compound; system; method; remark; stable defect charge at EF − EV = 0, with EV that of a-InGaZnO4 [e]; stable charge state at the CBM of amorphous InGaZnO4 [e]
Se-decorated O vacancy near the interface of amorphous SiO2 on amorphous InGaZnO4; 0.8 Å from interface 1 on the amorphous InGaZnO4 side; HISS; "one site in one model; shallow levels aren't counted; includes a wider rearrangement of the stack; a more oxidized form may be more stable"; 4; 0.00